Relaxed structures from a DFT study of the gas-phase ligand exchange Ir(acac)(cod) + BCl3 → Ir(cod)Cl + BCl2OC(CH3)(CHC(CH3)(O)); acac: acetylacetonate, cod: 1,5-cyclooctadiene

They can include metastable forms and fragments. Learned potentials proposed many of the starting structures.

The products' complex (1 B, 13 C, 3 Cl, 19 H, 1 Ir and 2 O atoms, singlet), relaxed in ωB97X-D3(BJ):
39
pbc="F F F"
Ir 0.011 0.876 0.636
C 0.025 -2.463 -1.802
H 0.586 -2.843 -2.665
H 0.733 -2.07 -1.052
H -0.554 -3.268 -1.329
C -0.874 -1.336 -2.176
O -1.727 -0.999 -1.256
C -0.775 -0.638 -3.37
H -0.035 -0.918 -4.116
C -1.49 0.555 -3.497
C -1.273 1.522 -4.607
H -0.722 1.069 -5.44
H -0.68 2.352 -4.187
H -2.235 1.928 -4.949
O -2.361 0.922 -2.616
C 1.89 0.026 0.961
H 2.37 -0.135 -0.012
C 1.868 1.375 1.421
H 2.332 2.12 0.764
C 1.766 1.794 2.875
H 2.739 1.663 3.383
H 1.553 2.875 2.886
C 0.643 1.05 3.617
H 1.028 0.141 4.105
H 0.254 1.683 4.429
C -0.495 0.686 2.668
H -1.444 1.2 2.863
C -0.58 -0.576 2.012
H -1.587 -0.93 1.756
C 0.448 -1.685 2.147
H 0.365 -2.178 3.132
H 0.198 -2.455 1.399
C 1.879 -1.178 1.899
H 2.491 -1.984 1.464
H 2.371 -0.912 2.847
Cl -2.361 1.268 0.085
B -2.647 0.134 -1.411
Cl 0.662 1.763 -1.442
Cl -4.372 -0.431 -1.422

An intermediate (1 B, 13 C, 3 Cl, 19 H, 1 Ir and 2 O atoms, singlet), relaxed in ωB97X-D3(BJ):
39
pbc="F F F"
Ir 0.842 -0.116 -0.023
C -2.539 2.873 -0.66
H -2.656 2.821 0.434
H -3.513 2.749 -1.149
H -2.131 3.868 -0.895
C -1.56 1.832 -1.095
O -0.359 1.886 -0.499
C -1.822 0.88 -2.027
H -2.802 0.892 -2.506
C -0.833 -0.032 -2.581
C -1.1 -0.565 -3.963
H -1.058 0.269 -4.681
H -2.112 -0.995 -4.016
H -0.351 -1.321 -4.231
O 0.217 -0.391 -2.018
C -0.212 -1.792 0.523
H -1.016 -2.02 -0.19
C 1.131 -2.137 0.099
H 1.215 -2.561 -0.911
C 2.239 -2.574 1.038
H 2.062 -3.599 1.414
H 3.171 -2.613 0.451
C 2.406 -1.573 2.19
H 3.455 -1.543 2.519
H 1.823 -1.881 3.072
C 1.977 -0.176 1.754
H 2.788 0.555 1.662
C 0.683 0.355 1.995
H 0.606 1.446 2.084
C -0.458 -0.421 2.632
H -0.31 -0.496 3.725
H -1.375 0.172 2.485
C -0.648 -1.807 1.99
H -1.706 -2.101 2.057
H -0.089 -2.58 2.541
Cl 0.441 3.723 -2.376
B 0.654 2.936 -0.74
Cl 0.687 4.142 0.628
Cl 2.254 1.893 -0.73

The reactants' complex (1 B, 13 C, 3 Cl, 19 H, 1 Ir and 2 O atoms, singlet), relaxed in ωB97X-D3(BJ):
39
pbc="F F F"
Ir 0.401 -0.049 0.21
C -3.912 0.695 0.786
H -4.344 1.671 0.52
H -4.558 -0.088 0.356
H -3.858 0.577 1.875
C -2.548 0.573 0.178
O -1.608 0.208 0.892
C -2.404 0.898 -1.273
H -3.402 1.015 -1.715
C -1.618 -0.091 -2.077
C -2.197 -0.537 -3.387
H -2.512 0.341 -3.969
H -1.463 -1.13 -3.946
H -3.093 -1.147 -3.184
O -0.536 -0.548 -1.705
C 0.704 -1.058 1.978
H -0.258 -1.208 2.485
C 1.252 0.277 2.06
H 0.67 1 2.646
C 2.757 0.552 2.017
H 2.987 1.427 2.643
H 3.305 -0.29 2.47
C 3.235 0.812 0.576
H 4.297 0.532 0.447
H 3.172 1.891 0.366
C 2.365 0.107 -0.452
H 2.376 0.565 -1.45
C 1.993 -1.267 -0.383
H 1.709 -1.74 -1.331
C 2.526 -2.215 0.689
H 3.508 -1.861 1.037
H 2.703 -3.206 0.243
C 1.533 -2.323 1.853
H 0.837 -3.155 1.662
H 2.045 -2.555 2.805
Cl -2.728 3.651 -0.513
B -1.716 2.427 -1.442
Cl -1.638 2.853 -3.23
Cl 0.017 2.397 -0.736
